lanthanum gallium niobium oxide La7GaNb24O72 (P1) by DFT (PBEsol) -> mass per unit volume 5.10 g/cm³, signed distance to the hull of all other phases (positive above) 29 meV atom⁻¹
Ca8Pt7SiF48 (R-3) by r2SCAN0 -> mass per unit volume 4.65 g/cm³, signed distance to the hull of all other phases (positive above) 1 meV atom⁻¹